Simulation summary

compound	symmetry	functional	result
Cs2Pt3US6	Fmmm	r2SCAN+rVV10	hole effective density of states (Nv) at 300 K 1.1e+20 per cm³; energy offset ΔE to the next same-spin valence band 0.05 eV; separation of the valence-band edges of the two spin channels 0.70 eV
BaRu4P12	Im-3	HSE06	calculated energy band gap 0.00 eV
Rb2CdSnO4	I-4	r2SCAN	m_h* (ab plane) 4.2 m₀; hole mass parallel to the c-axis 1.9 m₀
AsBiN	Cm, no. 8	r2SCAN+rVV10	hole effective mass along the a axis 0.39 m₀; effective mass of holes in the b direction 0.49 m₀; effective hole mass along the ab-plane normal 8.5 m₀
ordered Mg0.5Zn0.5Pd	P4/mmm, no. 123	r2SCAN	zz component of the Mg electric-field-gradient tensor in its principal axis system -0.42 ×10²¹ V/m²; EFG asymmetry (Mg) 0.00; abs(C_Q) for Mg 2.02 MHz; position of the highest-frequency peak in the magnesium NQR spectrum 0.607 MHz; zz component of the Pd electric-field-gradient tensor in its principal axis system 3.74 ×10²¹ V/m²; EFG asymmetry (Pd) 0.00
delafossite CoO2Pd	-	r2SCAN+U	Co 3d partial density of states at the Fermi level per eV per Co atom 0.023; Pd 4d partial density of states at the Fermi level per eV per Pd atom 0.31; O 2p partial density of states at the Fermi level per eV per O atom 0.030
C10H16Cl4Se	C2/c, no. 15	r2SCAN+rVV10	mean atomic volume 10.4 Å^3/atom
InMn2Ni9	P4/mmm, no. 123	r2SCAN	ρλ product along the least favorable axis 13.8 ×10⁻¹⁶ Ω m²; degree of transport spin polarisation 60 %
InNbS2	P-6m2, no. 187	r2SCAN	mean Bader charge on indium atoms 0.52 e; mean Bader charge on niobium atoms 1.57 e; mean Bader charge on sulfur atoms -1.05 e
Am5O12Tc2	C2/m, no. 12	r2SCAN	calculated E_g^SOC 0.00 eV
CdCu2GeTe4	I-42m, no. 121	r2SCAN+rVV10	zz component of the Cu electric-field-gradient tensor in its principal axis system -0.53 ×10²¹ V/m²; EFG asymmetry (Cu) 0.00; abs(C_Q) for Cu 2.83 MHz; position of the highest-frequency peak in the copper NQR spectrum 1.41 MHz; zz component of the Cd electric-field-gradient tensor in its principal axis system 1.91 ×10²¹ V/m²; EFG asymmetry (Cd) 0.00
Hf2PdCu3Al2	P-4m2	r2SCAN	ω_p 4.32 eV; √⟨v_F²⟩ 7.03 ×10⁵ m/s; electrical resistivity times electron MFP 18.9 ×10⁻¹⁶ Ω m²; plasma frequency along the direction where it is lowest 4.29 eV; maximum plasma frequency 4.34 eV; resistivity–mean free path product along the best axis 18.4 ×10⁻¹⁶ Ω m²